Calculated properties

Within r2SCAN, P63mc 4H-SiC with 1.56% substitution of Si by S (7.6×10²⁰ cm⁻³) (periodic array of neutral dopants, site beside 4 C (hexagonal), at the undoped r2SCAN lattice, lowest competing form, moved to the site beside 4 C (quasi-cubic), site symmetry m) (remark: not checked against measurements) is found to have an energy relative to the preferred form with site symmetry m of 0.00 eV, a mean nearest-neighbor distance of S of 1.992 Å, a shortest nearest-neighbor distance of S of 1.808 Å, a longest nearest-neighbor distance of S of 2.539 Å and a displacement of S from the lattice site of 0.24 Å.